{"compound": "N_i near the SiO2/Si3N4 interface", "system": "distance to interface 1 = 1.7 Å, in a-SiO2, CN(Si) = 3 at q = +1, CN(Si) = 2 at q = -3", "method": "HSE", "remark": "one site in one model; shallow levels aren't counted; includes a wider rearrangement of the stack; the defect moves or rebonds away from this site; its depth differs with its charge", "stable charge with the Fermi level at the VBM of amorphous Si3N4 [e]": 0.00, "stable charge with the Fermi level at the CBM of amorphous Si3N4 [e]": -3}